Computed values

low-density a-InGaZnO₄ (ρ = 4.75 g/cm³), H atom (neighbours Ga at 1.60 Å (which has 3 O), In at 2.33 Å (4 O); nearest O at 2.74 and 2.78 Å) at an O vacancy holding one H (charge 0; as H on metal; the missing O was bonded to 2 In and 1 Ga; nearest metals Ga at 1.8 Å, In at 2.3 Å, Zn at 2.9 Å, In at 3.0 Å and Ga at 3.1 Å) by LAK on r2SCAN geometries (remark: a learned potential made the glass; this form is never the stable one in HSE06) => net s spin on the atom (in its PAW sphere) 0.002 electrons
the reaction Al(CH3CH(CH2)CH3)Cl* → Al(CH3CH(CH2)CH3)* + Cl* on Al/Cu-terminated θ-CuAl2(101) by rev-vdW-DF2 (remark: this method puts whole depositions too far uphill) => reaction energy (each species adsorbed separately) 0.02 eV
As-vacancy defect near the interface of pseudomorphically strained In₀.₅Al₀.₅As on In₀.₅Ga₀.₅As(001), 3.7 Å into the In0.5Ga0.5As from interface 1, at a site bonded to 2 Ga + 2 In, Fermi level at the VBM of In0.5Ga0.5As, against grey As by HISS (remark: one site in one model; not converged with the cell's size; not checked against measurements) => formation energy (charge -1) 4.29 eV
gaseous Hf(OH), name: hydroxohafnium by binary-encounter-Bethe (BEB) theory on G0W0 levels//ωB97X-D3(BJ) (remark: not checked against measurements) => total electron-impact ionization cross section at 8 eV 1.01 Å², total electron-impact ionization cross section at 10 eV 2.42 Å², total electron-impact ionization cross section at 12 eV 3.52 Å², total electron-impact ionization cross section at 15 eV 4.96 Å², total electron-impact ionization cross section at 20 eV 6.63 Å², total electron-impact ionization cross section at 30 eV 8.25 Å²
α-Al₂O₃ (No. 167), aluminum-site chromium, charge -1, spin 2, about C1 symmetry, nucleus: O with 3 Al at 1.81 to 1.93 Å and 1 Cr at 2.17 Å, 2.17 Å from the atom with the most spin by r2SCAN on HSE06 geometries (remark: in a test radical the isotropic part was over 25% off the all-electron value) => isotropic ¹⁷O hyperfine coupling a -10.4 MHz, axial ¹⁷O hyperfine coupling b (A∥ = a + 2b) -1.11 MHz
rutile GeO2 (P42/mnm), Al on Ge's site next to Al on Ge's site, charge -1, spin 1/2, about Cs symmetry, nucleus: O with 3 Ge at 1.89 to 1.90 Å, 2.66 Å from the atom with the most spin, mean of 2 alike by r2SCAN on HSE06 geometries (remark: in a test radical the isotropic part was over 25% off the all-electron value) => isotropic ¹⁷O hyperfine coupling a -2.96 MHz, axial ¹⁷O hyperfine coupling b (A∥ = a + 2b) -5.02 MHz
SiO₂(101) (α-cristobalite, 4.9 single silanols/nm²), band of the skeletal bend at C bonded to Mo and O (mixed with the skeletal bend at Mo bonded to five C and O; the 3rd highest in wavenumber of 4 such; one mode per cell) at the reacting site after the step Mo(CO)6 → Mo(CO)5* + CO, 1.6 nm² cell by r2SCAN+rVV10 (remark: not checked against measurements; the product may have lower forms) => infrared intensity (per cell, field normal to the surface) 0.5 km/mol
monoclinic ZrO2 (P21/c), Ge on Zr's site next to Sc on Zr's site, charge 0, spin 1/2, about C1 symmetry, nucleus: Zr with 7 O at 2.04 to 2.33 Å, 2.17 Å from the atom with the most spin by PBEsol on HSE06 geometries (remark: a lower, rearranged state exists; the isotropic part is numerically unsure by about 3 MHz; the isotropic part lacks core polarization) => isotropic ⁹¹Zr hyperfine coupling a 8.94 MHz
one Zr atom on free-standing monolayer 1H-WS2 with two neighbouring S vacancies in the upper face, where it lands from above by r2SCAN+rVV10 => Bader charge of Zr 1.32 e, Hirshfeld moment of Zr 0.00 μB, net spin moment 0.0 μB, shortest Zr-W distance 2.73 Å, shortest Zr-S distance 2.81 Å
β-phase ZrF₄(100) with a single added ZrF₄ unit, reaction Zr* + 4 F* + Hdmae(g) → ZrF3(dmae)(g) + HF(g) (dmae = 2-dimethylaminoethoxide) at the added Zr atom (originally bonded to 6 F), 1.54 nm² cell by HSE06-D3(BJ)//r2SCAN+rVV10 (remark: r2SCAN+rVV10 missed its lab check on which materials etch) => overall reaction energy per atom removed 1.39 eV
cubic GaAs, gallium–beryllium complex (Ga_As–Be_Ga), charge -1, C3v symmetry, local vibrational mode: the 2nd highest of 2 by r²SCAN (remark: may lie within the host's longitudinal optical band) => harmonic wavenumber 300 cm-1, harmonic wavenumber (64-site cell, one k-point) 294 cm-1
adsorbed Al(C₂H₅)₃ on IrAl(110) (mixed Al/Ir termination, Cl precoverage 6.8 nm⁻²), 1.02 nm² cell by rev-vdW-DF2 (remark: an adsorbed state may be short-lived; it may split as it lands) => shortest bond from adsorbate C to surface Ir 2.21 Å, longest Al-C bond length within the adsorbate 2.47 Å, longest C-C bond length within the adsorbate 1.54 Å, Al-H bond length within the adsorbate 2.03 Å
bare Mo(110), Cl atom (in Cl3OW; bonded to W, and to 2 Mo of the surface) of reacted WOCl4 (split into Cl3OW (on Mo) and Cl (on Mo)), coverage 0.89 per nm² by r2SCAN+rVV10 (remark: other products may be lower) => bond length Cl-W 2.46 Å, shortest bond length Cl-Mo (to the surface) 2.58 Å, longest bond length Cl-Mo (to the surface) 2.71 Å, height above the adsorbate-free surface's top heavy atom 2.2 Å
bare wurtzite ZnO(10-10), C atom (in C9H17N2Zr; bonded to 3 H and N; one of 4 alike) of the adsorbed product of the step ZrCp(NMe2)3 → Zr(C5H5)(NMe2)2* + NMe2*, coverage 0.75 per nm² by HSE06 ΔSCF on r2SCAN+rVV10 geometries (remark: its lab check passed, but had no case like this; the product may have lower forms) => core-level C 1s binding energy (from the vacuum level of the adsorbate-free surface, calibrated to one measured line) 290.75 eV
monoclinic HfO₂ (No. 14), vacancy–lutetium complex (V_O–Lu_Hf), charge 0, spin 1/2, on the O site with 3 Hf at a mean 2.08 Å, about C1 symmetry, nucleus: O with 3 Hf at 2.10 to 2.26 Å and 1 Lu at 2.27 Å, 4.48 Å from the atom with the most spin by HSE => net p spin on the atom (in its PAW sphere) 0.014 electrons
amorphous In-Ga-Zn oxide (In:Ga:Zn = 4:1:1), In atom (neighbours O at 2.12, 2.13, 2.14, 2.14 and 2.15 Å; H at 2.07 Å; nearest metal Zn at 2.92 Å; 2.07 Å from the defect) at an O vacancy holding one H (charge 0; as H on metal; the missing O was bonded to 3 In; nearest metals Ga at 2.0 Å, In at 2.3 Å, In at 2.3 Å, In at 2.6 Å and In at 3.7 Å) by r²SCAN (remark: a learned potential made the glass; the structure isn't a minimum in HSE06; it may ionize in a larger cell; this form is never the stable one in HSE06) => net s spin on the atom (in its PAW sphere) 0.004 electrons, net p spin on the atom (in its PAW sphere) 0.010 electrons, net d spin on the atom (in its PAW sphere) 0.007 electrons
Zr at an Ti site in a-TiB₂, mean over sites by PBEsol on r2SCAN geometries (remark: not checked against measurements; a learned potential made the glass; sites were chosen for an easy hop of the host's atom) => binding energy to a neighbouring Ti vacancy (positive if they attract) 0.15 eV, barrier to hop into a neighbouring Ti vacancy 1.61 eV, activation energy of the vacancy hop relative to Ti's own (barrier difference less binding) -0.28 eV
beta-Si₃N₄, silicon–silicon complex (Si_N–Si_N), charge -1, spin 1/2, on the N site with 3 Si at a mean 1.73 Å and the N site with 3 Si at a mean 1.73 Å, about C1 symmetry, nucleus: Si with 4 N at 1.72 to 1.80 Å, 2.7 Å from the atom with the most spin by PBEsol on HSE06 geometries (remark: this charge is never the stable one) => net spin on the atom (in its Voronoi cell) 0.137 electrons
gas-phase ligand exchange Ti(N(CH3)2)2Cl2 + Si2H6 → TiH(N(CH3)2)2Cl + SiH3SiH2Cl by transition-state theory with Eckart tunneling on r2SCAN-D4//ωB97X-D3(BJ) (remark: not checked against measurements) => log10 of the rate constant in cm³ molecule⁻¹ s⁻¹ (100 °C, high-pressure limit) -31.5, log10 of the rate constant in cm³ molecule⁻¹ s⁻¹ (200 °C, high-pressure limit) -28.1, log10 of the rate constant in cm³ molecule⁻¹ s⁻¹ (300 °C, high-pressure limit) -25.9, log10 of the rate constant in cm³ molecule⁻¹ s⁻¹ (400 °C, high-pressure limit) -24.3
Al₇BN₈ (No. 8), cobalt at an interstitial site, an ordered alloy by r²SCAN (remark: a lower state may be missing) => unpaired electrons (charge +3) 0.0, unpaired electrons (charge +1) 2, unpaired electrons (charge 0) 1, unpaired electrons (charge -1) 0.0, local moment on the Co atom (charge +1, in its PAW sphere) 1.76 μB, local moment on the Co atom (charge 0, in its PAW sphere) 1.02 μB
HCO adsorbed on Ir(111) precovered with 1.9 acac per nm², 1.61 nm² cell, acac: acetylacetonate by RPBE//rev-vdW-DF2 (remark: the same calculation in rev-vdW-DF2 missed its lab check on clean surfaces) => formation energy (against CH4(g), H2O(g) and H2(g)) 1.81 eV
interstitial H near the Al₂O₃/Si(001) interface, 0.0 Å into the amorphous Al2O3 from interface 2, the lower (001) face of Si against Al2O3, bonded to 1 Si at charge +1, bonded to 1 Si at charge -1 by HSE (remark: one site in one model; a metastable level; its rebonding leaves an atom further out short of a bond; this method missed its lab check) => transition level above valence band of Si (+1/0) 0.99 eV, transition level below conduction band of Si (+1/0) 0.14 eV, transition level above valence band of amorphous Al2O3 (+1/0) 4.41 eV, transition level below conduction band of amorphous Al2O3 (+1/0) 1.03 eV
Cl(ads) on NbSi₂(10-12) (Si termination, F precoverage 13.7 nm⁻²), 1.53 nm² cell by rev-vdW-DF2 (remark: the surface itself rearranges; may include a further rebuilding of the surface) => net Bader charge on the adsorbate -0.68 e, work function change on adsorption -0.11 eV, highest harmonic wavenumber of the adsorbate 283 cm-1
isolated H adatom on Al(100) by r2SCAN+rVV10 => distance to the nearest Al atom (at the easiest hop's saddle) 1.60 Å, height above the clean surface's outermost atom (at the easiest hop's saddle) 1.52 Å, magnitude of its Hirshfeld spin moment (at the easiest hop's saddle) 0.00 μB